First-principles data

1. AgCa6Pt5, (010) slab, about 7 Å thick ({110} on the underlying cubic axes): r2SCAN (remark: doubtful) work function 2.99 eV
2. (10-10)-oriented Al3CuIr2Ru2 surface (R-3m), 6.1 Å film: r2SCAN work function 4.68 eV
3. SrRhNiSb2 (P4/nmm), (100) surface, 4.5 Å film: PBEsol (remark: doubtful: the k-mesh, or the interpolation on it, may be too coarse) work function 3.88 eV
4. (10-10)-oriented Co5W surface (P-62m), 15.1 Å film: PBEsol work function 4.61 eV